DFT results

With r2SCAN meta-GGA, we obtain for Zn on the Si site at the (011) twin boundary in C54 TiSi2 (replacing Si at 1.1 Å from the GB plane, one solute per 1.13 nm² of boundary, axes chosen so that a < b < c) (remark: not checked against measurements) a segregation energy E_seg (zero: solute substituting in bulk TiSi2, negative: bound) of -0.19 eV.